{"formula": "rhombohedral VCoSi", "sg": "R3̄m", "case": "(112̄0) facet, 5.6 Å slab", "xc": "DFT-PBEsol", "total magnetic moment per atom [μB/atom]": 0.4}
{"formula": "monoclinic Hf₂STe₃", "sg": "C2/m", "case": "two-dimensional crystal, thickness 1 layer", "xc": "rVV10", "work function Φ [eV]": 4.9}
{"formula": "monoclinic Si₃CSn₂", "sg": "Cm", "case": "neutral point defect V_Si (site 3 of 3), supercell size: 36 atoms", "xc": "DFT-HSE06", "mean density of states in a window of roughly ±0.4 eV centred on EF [states/eV per atom]": 0.162}
{"formula": "monoclinic LaSbP₂", "sg": "Cm", "case": "(010) facet, 4.0 Å slab", "xc": "PBEsol+D3(BJ)", "remark": "doubtful: the cells may differ in a second way, such as a distortion that only some of them made, so their differences needn't come from the stated change", "calculated direct band gap [eV]": 0.467}
{"formula": "Pd7B3", "sg": "P63mc", "case": "P substituting for B, 1 in 12", "xc": "DFT-PBEsol", "mean density of states in a window of roughly ±0.4 eV centred on EF [states/eV per atom]": 0.344}
{"formula": "monoclinic Rb₂NaInI₄", "sg": "P2/m", "case": "point defect S_I (next to 2 In, 1 Na and 3 Rb), on 1 of 16 sublattice sites", "xc": "DFT-r2SCAN", "total magnetic moment per cell [μ_B]": 1, "max. atomic spin moment ms [μ_B]": 0.204}
{"formula": "PtPdNi2Si2Ge2", "sg": "Pm", "xc": "MACE-MPA-0 (machine-learned potential)", "heat of formation [eV atom⁻¹]": -0.5}
{"formula": "YbPt2", "sg": "Fd-3m", "case": "Ir substituting for Pt, 1 in 16", "xc": "DFT-HSE06", "remark": "doubtful", "mean density of states in a window of roughly ±0.4 eV centred on EF [states/eV per atom]": 0.524}